Computed values

compound & symmetry & functional & volume [Å³ per atom] \\
\hline
Mg$_{3}$MoW$_{2}$Rh$_{6}$ & Cmmm & r²SCAN & 14.7 \\
SnCuGe & F-43m & PET-OMat-S (machine-learned potential) & 20.1 \\